C10H6N2O4 in P-1, V_{N} center, site 2i at 0.42 0.03 0.19 | r²SCAN+rVV10 with HSE06 band edges | unpaired electrons (charge +1) 0.00 | unpaired electrons (charge 0) 1 | unpaired electrons (charge -1) 0.00